crystal, space group, system, method, remark, result
Li₂O(010) surface, #62, 7.7 Å film, rigid-ion Morse (force field), -, specific surface energy 0.99 J/m2
V₃Se₄, #176, -, vdW-DF3-opt1, doubtful: it includes the strain energy of another functional's geometry, formation energy -0.76 eV atom⁻¹